| Compound | Space group | Case | Method | Remark | Result |
|---|---|---|---|---|---|
| Mg₂Hg₃S₂Te₃ | R3m | - | MACE-MPA-0 (machine-learned potential) | - | bulk modulus 38 GPa |
| NpNi₂Ge₂ | I4/mmm | - | r²SCAN | - | energy of formation -0.55 eV/atom |
| MgPdO₃ | P6₃/mmc | - | r²SCAN | - | mean electron mass 1.57 m_e |
| Al3As2Sb | Immm | - | SCAN+rVV10 | doubtful: it includes the strain energy of another functional's geometry | energy of formation -0.14 eV/atom |
| C₈H₄As₂ | P2₁/c | pressurized to 4.5 GPa | r²SCAN+D3(BJ) | - | volume 11.4 Å³/atom |
| In₄GaB₂P₇ | Imm2 | +2% isotropic strain within the (010) plane | r²SCAN | - | volume 20.9 Å³/atom |
| cubic PbTiO3 | Pm-3m | - | TPSS | - | median energy of the optical transitions 5.052 eV |
| Y₂Cr₂B₃ | C2/m | - | HSEsol | - | calculated band gap 0.00 eV |
| Ge2Bi2S2Te3 | R3m | +1.6% biaxial strain in the (0001) plane, other dimensions held | r²SCAN+rVV10 | - | hole mass (harmonic mean over directions) 0.485 m_e; energy relative to the unstrained cell 4.327 meV/atom; mean in-plane stress, positive in tension 1.593 GPa |
| Ba₆Ni₅O₁₅ | R32 | - | MACE-MPA-0 (machine-learned potential) | - | volume 14.4 Å³/atom |
| USbBi | P4/nmm | +3.6% biaxial strain in the (100) plane | SevenNet-0 (machine-learned potential) | - | volume 29.5 Å³/atom |
| Ag₃Rh₃Ir₆Al₄ | Cm | - | r²SCAN | - | volume 14.5 Å³/atom |
| TiN₂O₆F₂ | P-3m1 | - | evGW0@r²SCAN | - | calculated smallest direct gap 3.594 eV |
| Ga₃Al₂N₂Sb₃ | I-4m2 | - | MACE-MPA-0 (machine-learned potential) | doubtful: it relaxed to a cell whose proportions differ from the given one's by over 8% | volume 20.0 Å³/atom |
| LiHf₃O₆ | Cm | - | MACE-MPA-0 (machine-learned potential) | - | bulk modulus 158 GPa |
| Ba₂Cu₄Sn₃Bi | P-4m2 | +1% isotropic strain within the (100) plane | PBEsol | - | volume 23.5 Å³/atom |